r2SCAN meta-GGA gives Mg₂HgTe₃ (I4̄m2, #119) a shear modulus of 14 GPa and a tensile modulus of 36 GPa.
r2SCAN meta-GGA gives Ba6V4SeS15 (R3c) a compression modulus of 22 GPa.
r2SCAN+rVV10 gives TlNbO₂Cl₂ (Amm2, #38) a total magnetic moment per atom of 0.00 Bohr magnetons per atom.
r2SCAN+U gives Y₆Cu₁₁O₂₄ (P1̄, #2) a theoretical band gap of 0.51 eV.
Meep, on r2SCAN predicts that TaW₂GeSi₅ (P4/nmm, #129) has a wire-grid transmission for the passed polarisation at 365 nm of 57 %.
r2SCAN meta-GGA gives the (011̄8) facet of Na₂YScS₄ (R3̄m, #166) an ionization energy of 5.40 eV.
r2SCAN meta-GGA predicts that FrPaO₃ (Pm3̄m, #221) has a total magnetic moment per atom of 0.00 Bohr magnetons per atom.
r2SCAN meta-GGA predicts that Ta₂O₃F₃ (Pmmm, #47) has a volume per atom of 15.4 Å³/atom.